Task: estimate the GGA-PBE result for scandium indium oxide (ScInO3) [R-3].
Answer: volume 12.5 Å³ per atom